Simulation summary

GGA-PBE gives orthorhombic ordered Hf0.5Ti0.5GeSi in F222 a density of states within about 0.2 eV of the Fermi energy of 0.351 states/eV per atom.
TPSS predicts that orthorhombic CN3Ti4 in Cmmm (+0.5% biaxial strain in the (100) plane) has a density of states within about 0.2 eV of the Fermi energy of 0.372 states/eV per atom.
GGA-PBEsol predicts that a sheet of NbSe2 has a density of states within about 0.2 eV of the Fermi energy of 0.687 states/eV per atom and a mean 2D Young's modulus of 74.11 N/m.
r²SCAN gives cubic Cl6CuK2Pb in Fm-3m (at 0.5 GPa) (remark: doubtful) a density of states within about 0.2 eV of the Fermi energy of 0.174 states/eV per atom.
r²SCAN gives tetragonal diplatinum silicide in I4/mmm (+3.6% biaxial strain in the (110) plane) a density of states within about 0.2 eV of the Fermi energy of 0.255 states/eV per atom, an average v_F of 10.71 10⁵ m/s, an E(ε) − E(0) of 52.89 meV/atom and a ⟨σ_∥⟩ (tension positive) of 14.25 GPa.
GGA-PBE gives D022 niobium trialuminide (at 1.5 GPa) a density of states within about 0.2 eV of the Fermi energy of 0.135 states/eV per atom, a direction-averaged Drude plasma frequency of 1.633 eV, an intraband plasma energy for polarisation parallel to the basal plane of 1.587 eV, an unscreened plasma frequency along c of 1.720 eV, a direction-averaged ρλ of 72.15 10⁻¹⁶ Ω m² and a basal-plane ρλ of 78.44 10⁻¹⁶ Ω m².
GGA-PBE gives orthorhombic Ag2CuSn in Pmm2 (at 15 GPa) a density of states within about 0.2 eV of the Fermi energy of 0.239 states/eV per atom.
GFN1-xTB (tight binding) predicts that trigonal MoNbS2Se2 in P3m1 (-1.2% biaxial strain in the (0001) plane) has a density of states within about 0.2 eV of the Fermi energy of 0.758 states/eV per atom, an E(ε) − E(0) of 2.234 meV/atom and a ⟨σ_∥⟩ (tension positive) of -1.832 GPa.
r²SCAN+D3(BJ) gives 1T-platinum ditelluride (+3% uniaxial strain along [0001], other dimensions held) a density of states within about 0.2 eV of the Fermi energy of 0.387 states/eV per atom, an average v_F of 5.321 10⁵ m/s, an E(ε) − E(0) of 2.509 meV/atom and a uniaxial stress σ (positive in tension) of 1.082 GPa.
GGA-PBEsol gives cubic Laves phase lanthanum dialuminide in Fd-3m a density of states within about 0.2 eV of the Fermi energy of 0.642 states/eV per atom.
LDA predicts that trigonal CrMoN4W2 in P-3m1 (remark: doubtful) has a density of states within about 0.2 eV of the Fermi energy of 0.445 states/eV per atom, a polycrystalline shear modulus in the Voigt-Reuss-Hill approximation of 254.7 GPa, a VRH-averaged elastic modulus E of 633.5 GPa, an elastic stiffness coefficient c11 of 713.2 GPa, an elastic stiffness coefficient c12 of 239.2 GPa and an elastic stiffness coefficient c13 of 238.8 GPa.
revTPSS predicts that CaCu5-type Cu5La has a density of states within about 0.2 eV of the Fermi energy of 0.676 states/eV per atom.
GGA-PBEsol predicts that tetragonal Ba2O6TaTi in P4/mmm (-3% biaxial strain in the (110) plane, other dimensions held) has a density of states within about 0.2 eV of the Fermi energy of 0.197 states/eV per atom and a ⟨σ_∥⟩ (tension positive) of -15.94 GPa.
GGA-PBE gives rhombohedral HfO3Pd in R-3 a density of states within about 0.2 eV of the Fermi energy of 1.082 states/eV per atom.
rev-vdW-DF2 gives ZrTiGe2 in R-3m (+0.8% uniaxial strain along [0001]) a density of states within about 0.2 eV of the Fermi energy of 0.280 states/eV per atom, an E(ε) − E(0) of 0.216 meV/atom and a uniaxial stress σ (positive in tension) of 0.331 GPa.
LDA predicts that HfTiN in Cmmm has a density of states within about 0.2 eV of the Fermi energy of 0.465 states/eV per atom.